Formula	Space group	Case	Functional	Isotropic surface stress f (tensile positive) [N/m]
K$_{2}$HgCl$_{4}$·H$_{2}$O	Pbam	(010) facet, terminated by KCl$_{2}$ over K	r2SCAN	0.1
zirconium telluride (Zr$_{2}$Te)	C2/m	(20-1) facet, terminated by Te over Zr and Zr	r2SCAN+rVV10	0.4
lanthanum arsenide (LaAs$_{2}$)	P2$_{1}$/c	(12-1) facet, terminated by La over LaAs$_{3}$	r2SCAN+rVV10	0.9
monoclinic Bi$_{2}$O$_{3}$	-	(11-1) facet, terminated by O over Bi, Bi, O and BiO$_{2}$	r2SCAN	-0.1
hafnium tantalum carbide (HfTa$_{5}$C$_{4}$)	C2/m	(100) facet, terminated by Ta$_{2}$C over HfTaC$_{2}$	r2SCAN	2.6
thorium aluminum hydride (Th$_{2}$AlH$_{4}$)	I4/mcm	(101) facet, terminated by H over Th	r2SCAN	0.5
NbFe$_{4}$Ru intermetallic	F-43m	(100) facet, terminated by a half layer of Ru over 2 Fe	r2SCAN	1.5
iron germanide (FeGe$_{2}$)	Fm-3m	(110) facet, terminated by a half layer of FeGe$_{2}$ over FeGe$_{2}$	r2SCAN	1.4
Mn$_{3}$Ir intermetallic	P6$_{3}$/mmc	(10-11) facet, terminated by 2 Mn over MnIr	r2SCAN	1.8
Zn5SeS4	I-4m2	(100) surface, ending in Zn5SeS4 over Zn5SeS4	r2SCAN	0.2
niobium silicide (Nb$_{10}$Si$_{7}$)	P-31m	(0001) facet, terminated by a half layer of Nb over 3 Nb	r2SCAN	1.4
tungsten nitride (W$_{2}$N)	P6$_{3}$/mmc	(10-11) facet, terminated by N over W	r2SCAN	4.8
Ca2Fe2Si2C	C2/m	(001) surface, ending in Ca over Si	r2SCAN	0.0
Ba$_{2}$SiTe$_{4}$	P2$_{1}$/m	(001) facet, terminated by Ba over Te	r2SCAN+rVV10	0.3
scandium germanide (Sc$_{5}$Ge$_{3}$)	P6$_{3}$/mcm	(10-11) facet, terminated by a half layer of Sc over Ge, Sc, ScGe, Sc, Ge, 2 Sc and Ge	r2SCAN	0.9
C15 Laves phase CeIr$_{2}$	-	(111) facet, terminated by a half layer of Ir over Ce	r2SCAN	2.4
SrCu2As2	I4/mmm	(103) surface, ending in Cu over As	r2SCAN	1.3
Hf$_{2}$Ag intermetallic	I4/mmm	(101) facet, terminated by a half layer of Ag over Hf	r2SCAN	2.3
sodium manganese zirconium fluoride (NaMnZr$_{2}$F$_{11}$)	C2/m	(100) facet, terminated by a half layer of F over F	r2SCAN+U	0.3
Cu2CoSiS4	I-42m	(101) surface, ending in half a plane of Co over S	r2SCAN	-0.7
niobium nickel boride (NbNiB$_{2}$)	Pnma	(101) facet, terminated by 2 Ni over 2 B	r2SCAN	3.0
TbGa intermetallic	Cmcm	(010) facet, terminated by Tb over Ga	r2SCAN	1.0
titanium carbide (Ti$_{2}$C)	R-3m	(0001) facet, terminated by Ti over C	r2SCAN	0.9
TmCo3B2	#191	(0001) surface, top layer a half-occupied layer of Co, then TmB2	r2SCAN	1.1
PdCrTeO$_{6}$	P4$_{2}$nm	(110) facet, terminated by 2 O over O	r2SCAN	2.1
zirconium titanium nitride (ZrTi$_{2}$N$_{4}$)	Cmcm	(130) facet, terminated by ZrN over 2 N	r2SCAN	1.9
platinum rhodium antimonide (Pt$_{2}$RhSb)	P4/mmm	(101) facet, terminated by a half layer of PtSb over PtRh	r2SCAN	4.0
copper indium gallium oxide (Cu$_{2}$InGaO$_{4}$)	P-3m1	(10-11) facet, terminated by a half layer of In over O	r2SCAN	1.4
Ti$_{4}$SiN$_{2}$	Cmcm	(130) facet, terminated by Si over Ti	r2SCAN	3.0
erniggliite (Tl$_{2}$SnAs$_{2}$S$_{6}$)	-	(0001) facet, terminated by Tl over 3 S	r2SCAN+rVV10	0.2
lanthanum vanadium nitride (La$_{3}$V$_{2}$N$_{6}$)	I4/mmm	(101) facet, terminated by VN over N	r2SCAN	2.7
lanthanum aluminum titanium sulfide (La$_{3}$AlTiS$_{7}$)	P6$_{3}$	(10-10) facet, terminated by S over S and La	r2SCAN	1.0